First-principles data

formula  theory  result
Au(111) grown on CaGa₄O₇(110)  r²SCAN+rVV10  shortest distance across 2.21 Å; interface dipole -0.0219 eV
Fm-3m NbC(100) on Fm-3m SrO(100)  r²SCAN+rVV10  shortest distance across 2.03 Å; interface dipole 2.09 eV
Au(100) grown on Zn₂SnO₄(010) [spinel (110)]  r²SCAN+rVV10  shortest distance across 2.17 Å; interface dipole -0.0212 eV
Ti(0001) grown on GaSb(111)A, fit 2  r²SCAN+rVV10  shortest distance across 2.61 Å; interface dipole 0.830 eV
Fm-3m Au(111) on Pnma GdGaO3(100)  r²SCAN+rVV10  shortest distance across 2.34 Å; interface dipole 0.706 eV
TiC(100) grown on KCl(100)  r²SCAN+rVV10  shortest distance across 2.95 Å; interface dipole 1.30 eV
P63/mmc Ru(10-11) on P63mc ZnO(10-10)  r²SCAN+rVV10  shortest distance across 2.19 Å; interface dipole 0.400 eV
Nb(110) grown on NaCl(100)  r²SCAN+rVV10  shortest distance across 2.80 Å; interface dipole 2.07 eV
IrGe(011) grown on GaSb(110)  r²SCAN+rVV10  shortest distance across 2.45 Å; interface dipole 0.184 eV
Ti₅Si₄(001) grown on AgInTe₂(001)  r²SCAN+rVV10  shortest distance across 2.61 Å; interface dipole -1.73 eV
Fm-3m KCl(110) on Pn-3m Cu2O(110)  r²SCAN+rVV10  shortest distance across 2.15 Å
Im-3m Li(100) on Fm-3m LiCl(100)  r²SCAN+rVV10  shortest distance across 2.49 Å; interface dipole 1.02 eV